the decomposition of adsorbed SiH3F to adsorbed SiH3 and adsorbed F on silicon-terminated HfSi(210) (indexed with b < c < a) was studied in optB88-vdW//rev-vdW-DF2 (remark: not checked against measurements), where its reaction energy with each species adsorbed separately equals -0.28 eV.